DFT results

| Formula | Symmetry | System | Theory | Average volume per atom [Å³/atom] |
|---|---|---|---|---|
| chalcopyrite ZnSiAs2 | I-42d | -2% biaxial strain in the (100) plane | PET-MAD-S 1.6 (machine-learned potential) | 21.0 |
| trigonal Pd₂Te₂SeS | P3m1 | P3m1-ordered, unlike-pair fraction 25% | LDA | 20.2 |
| monoclinic Ni₃Cu₃Sn₂ | Pm | - | GGA-PBEsol | 13.0 |
| Li2NbBiO6 | R-3 | +1.5% uniaxial strain along [0001] | PET-OMAD-S (machine-learned potential) | 11.3 |